Compound & Symmetry & Case & Method & Remark & Specific surface energy [J m⁻²] \\
\hline
AlGa₄As₅ (010) surface & Cm, no. 8 & thickness t = 8.0 Å & r2SCAN meta-GGA & doubtful: it includes the strain energy of another functional's geometry & 0.74 \\
NiPdSi₂ (010) surface & Pmc2₁, no. 26 & thickness t = 11.7 Å & MACE-MPA-0 (machine-learned potential) & - & 1.66 \\
Au3AgIn & P3m1 & (11-20) surface, 6.9 Å film & r2SCAN meta-GGA & doubtful: it includes the strain energy of another functional's geometry & 0.80 \\
Ni₂CoMn (110) surface & Pmmm, no. 47 & thickness t = 4.1 Å & MEAM (force field) & not the ground state & 1.59 \\